{"compound": "bare Pnma-NiSi(010) (shortest cell edge along b)", "system": "surface Ni atom (bonded to H and 4 Si, and to B of the adsorbate; 0.2 Å above the adsorbate-free surface's top heavy atom) beside intact adsorbed BH3, areal coverage of 0.89 per square nanometer", "method": "RPBE ΔSCF on r²SCAN+rVV10 geometries", "remark": "its lab check passed, but had no case like this; the thin slab distorts; the surface is metastable, as it has a lower form; its calibration, in a metal, may not carry over", "Ni 2p3/2 binding energy (referenced to the Fermi level, calibrated to one measured line) [eV]": 853.06}